Simulation summary

HfZr3Se4Te4 in Cm
functional: r2SCAN+D3(BJ)
formation energy: -1.30 eV/atom

Sc4AsTe4 in C2/m, neutral vacancy on the Te sublattice (5-fold site), 27-atom simulation cell, with respect to the elemental phases
functional: r2SCAN meta-GGA
formation energy: 3.77 eV

Sr6AlSb2 in P-62m, (10-10) slab, d_slab = 14.9 Å
functional: DFT (PBEsol)
mean distance to the nearest neighbour: 3.306 Å
distance between the film's outermost nuclei: 13.47 Å
shortest distance between two atoms: 3.192 Å

SrPt2Zn4 in P42/mnm, (100) slab, d_slab = 11.5 Å
functional: HISS
computed band gap: 0.00 eV